Computed values

Formula & Method & Remark & Result \\
\hline
O hopping along CH2(for O)-Si⁴⁺-SiH2(for O) at a Si(001)/SiO2 interface, model B (around 30: Si-O-Si 153° and 157°) at -1.5% strain with charge +1 & PET-MAD (a learned potential) & - & E_final − E_initial for the jump -1.86 eV; migration energy 1.80 eV \\
P for Si in the film (site 2, with 5 Ti and 2 Si as neighbours) at a contact of amorphous Ti0.50Si0.50 on Si, sample 23 & PET-MAD (a learned potential, unrelaxed) & - & energy of segregation from the bulk -0.783 eV \\
oxygen on Ru(0001), after 1000 L of O2 at 700 K & BEEF-vdW (VASP) & - & differential E_ads(O) at final coverage -1.30 eV; E_ads,avg(O) -2.12 eV \\
oxygen on a monolayer of Ni on Cu on Ni(111) at +2% strain & the mean of r2SCAN and BEEF-vdW & may be unconverged & work function change at 1/4 ML 0.77 eV \\
Si⁰–Sn–O diffusion pathway of As, with Sn substituted for Si²⁺, in Si(001)/SiO₂ interface model A (entry 32: Si–Si distance 2.36 Å, Si–O–Si angle 142°) & HSE06 (CP2K, on a learned potential's structure) & - & E_final − E_initial for the jump 1.25 eV; migration energy 2.09 eV \\
(10-11) grain boundary in Ru with interstitial B at site 3 & PET-MAD (a learned potential) & - & average segregation energy per defect -1.12 eV; excess volume per unit grain boundary area 0.501 Å \\
Σ11(113) rhodium grain boundary co-doped with interstitial phosphorus (site 1) and interstitial hydrogen (site 2) & PET-MAD (a learned potential) & - & average segregation energy per defect -0.652 eV; grain boundary energy (GBE) -1.31 J/m2; excess volume per unit grain boundary area 1.31 Å \\
Sb dopant occupying void site 2, surrounded by 2 Ti and 7 Si atoms, in the film of amorphous-Ti₀.₅₀Si₀.₅₀-on-Si contact sample 10 & a tunnelling model on r2SCAN (VASP, relaxed, spin orbit: False) & - & log10 of the specific contact resistance in Ω cm² -9.38 \\
Cu Σ5(210) GB + 2 O_i (sites 1, 2) in a ×2 cell & r2SCAN & - & average segregation energy per defect -1.12 eV; grain boundary energy (GBE) -0.245 J/m2; excess volume per unit grain boundary area 0.809 Å \\
a Σ7 twist (111) grain boundary in Cu, second form, with its roomy atom taken out and its tight atom taken out & PET-MAD (a learned potential) & - & average segregation energy per defect 0.0545 eV; grain boundary energy (GBE) 1.68 J/m2; excess volume per unit grain boundary area 0.789 Å \\
CH3F exchanging with F2Si in an F-capped Si2O2 ring & CCSD(T) at the basis limit & - & E_act 1.948 eV; net energy change on reaction -1.958 eV \\
a Σ11(113) grain boundary in Ir with H in hole 1 and Cl for its tight atom & PET-MAD (a learned potential) & - & average segregation energy per defect -1.08 eV; grain boundary energy (GBE) -2.36 J/m2; excess volume per unit grain boundary area 1.72 Å \\
H₃Sn–NH₂ bond insertion by SnH(OH) & CCSD(T) (PySCF, jul-cc-pV(D+d)Z) & - & energy of the insertion transition state relative to the free reactants 8.91 kJ mol⁻¹; product energy relative to separated reactants -76.46 kJ mol⁻¹ \\
oxygen adsorbed on a single atomic layer of cobalt over copper on nickel (111) & BEEF-vdW (Quantum ESPRESSO) & - & adsorption energy ΔE_O at θ = 1/4 ML -2.75 eV; adsorption energy of oxygen on increasing the coverage from 1/4 to 1/2 ML -1.83 eV; differential adsorption energy of oxygen on going from 1/2 to 1 monolayer -1.15 eV; O–surface stretching frequency at 1/4 ML 480 1/cm \\
Cu Σ5(310) GB + 3 C_i (sites 1, 2, 3) & PET-MAD (a learned potential) & - & average segregation energy per defect -0.0722 eV; grain boundary energy (GBE) 0.774 J/m2; excess volume per unit grain boundary area 1.06 Å \\
Σ5(210) GB in Rh with interstitial F at site 1 & r2SCAN & - & average segregation energy per defect -1.56 eV; excess volume per unit grain boundary area 0.798 Å; RA product 0.4881 fΩ m² \\
Si⁰–Si³⁺–O pathway for silicon migration in model C of the Si(110)–SiO₂ interface (case 77: r_Si–Si = 2.34 Å, θ_Si–O–Si = 158°) strained by -5.0% & PET-MAD (a learned potential) & - & E_form vs. the atom in crystalline Si 3.58 eV; migration energy 1.48 eV \\
Se_Si in the film at the a-Ti₀.₅₀Si₀.₅₀/Si interface (sample 18, site 1, neighbors: 4 Si) & r2SCAN (our DFT code, unrelaxed) & - & energy of segregation from the bulk -0.821 eV; shift in the Schottky barrier for electrons -0.731 eV \\
oxygen on Re(0001) at +8% strain & PET-MAD (a learned potential) & - & adsorption energy ΔE_O at θ = 1/4 ML -5.24 eV; adsorption energy of oxygen on increasing the coverage from 1/4 to 1/2 ML -4.91 eV; differential adsorption energy of oxygen on going from 1/2 to 1 monolayer -4.09 eV; O–surface stretching frequency at 1/4 ML 494 1/cm \\
Si hopping along CH2(for O)-Si⁴⁺-O at a Si(001)/SiO2 interface, model A (around 3: Si-O-Si 124° and 162°) at -5.0% strain & PET-MAD (a learned potential) & - & E_form vs. the atom in crystalline Si 4.16 eV; E_final − E_initial for the jump 0.405 eV \\
adsorbed oxygen on a single-layer Re skin on V(110) & PET-MAD (a learned potential) & - & adsorption energy ΔE_O at θ = 1/4 ML -4.25 eV; adsorption energy of oxygen on increasing the coverage from 1/4 to 1/2 ML -3.92 eV; differential adsorption energy of oxygen on going from 1/2 to 1 monolayer -3.19 eV; O–surface stretching frequency at 1/4 ML 532 1/cm \\
Se-doped a-Ti₀.₅₀(Si,Ge)0.50/Si₀.₅Ge₀.₅ contact (sample 3, dopant on Ge site 2 of the film, next to 4 Ti, 2 Ge and 1 Si) & PET-MAD (a learned potential, unrelaxed) & - & energy of segregation from the bulk -1.94 eV \\
silicon contacted by amorphous Co₀.₅₀Si₀.₅₀ (sample 2) with Sn in place of Si at site 3 of plane 3 (4 neighboring Si atoms) & a tunnelling model on r2SCAN (VASP, relaxed, force limit: 0.01) & - & log10 of the specific contact resistance in Ω cm² -8.85 \\
oxygen on a monolayer of Rh on Ir on Rh(111) & the mean of r2SCAN and BEEF-vdW & - & adsorption energy ΔE_O at θ = 1/4 ML -1.96 eV; adsorption energy of oxygen on increasing the coverage from 1/4 to 1/2 ML -1.53 eV; differential adsorption energy of oxygen on going from 1/2 to 1 monolayer -0.598 eV; work function change at 1/4 ML 0.70 eV; O–surface stretching frequency at 1/4 ML 488 1/cm; surface–subsurface layer swap energy with adsorbed O 0.23 eV/atom \\